Computed values

Crystal & Case & Functional & Remark & Onset energy of the oxygen K-edge NEXAFS spectrum at the 0.25 Mb level [eV] & O K-edge XAS intensity-weighted average energy (IWAE, 528–548 eV) [eV] & Location of the 1st of 2 maxima in the O K-edge absorption cross-section [eV] & Energy of the 2nd of 2 maxima in the oxygen K-edge X-ray absorption spectrum [eV] \\
\hline
amorphous InGaZnO4 & O atom (neighbours Ga at 1.98 Å (which has 5 O), In at 2.08 Å (4 O), In at 2.16 Å (6 O), In at 2.32 Å (7 O); 4.0 Å from the defect) at an O vacancy (charge +2; the missing O was bonded to 1 In, 2 Ga and 1 Zn; nearest metals Ga at 2.2 Å, Ga at 2.2 Å, In at 2.3 Å, Zn at 2.7 Å and In at 3.3 Å), convolved with a 1 eV broadening function, energies calibrated on the observed peak of ZnO & LAK with a full core hole on r2SCAN geometries & such values missed their lab check; a learned potential made the glass & 531.70 & 538.84 & 534.1 & 538.9 \\